DFT results

## Ca$_3$AlSb$_3$ (space group Pnma)
r²SCAN+rVV10 results
crystal density: 4.15 g cm⁻³
energy relative to competing phases: -13 meV atom⁻¹
cohesive energy per atom: 3.70 eV/atom
experiment: density = 4.14 g/cm³ (orthorhombic, calculated from X-ray cell)